Simulation summary

We ran PET-OMat-S (machine-learned potential) on Ni₂Se₃ in R3̄, rhombohedral (remark: without LO-TO splitting) and found that its highest phonon wavenumber at q = 0 (without LO–TO splitting) is 239 cm⁻¹.
When Au3TeSe3Br in R3m is calculated with DFT-LDA (remark: doubtful: it includes the strain energy of another functional's geometry), the E_form is 0.10 eV atom⁻¹.
When Ge7Si6C3 in R3m (at 6 GPa) is calculated with r2SCAN meta-GGA, the V/N is 16.5 Å^3/atom.
When CoFeBi2O8 in Cmmm (at 1.5 GPa) is calculated with DFT (PBEsol), the mean density of states in a window of roughly ±0.4 eV centred on EF is 0.512 states/eV per atom, the spin polarization ratio near the Fermi energy is -41.03 % and the maximum spin magnetic moment on a single atom is 2.028 μB.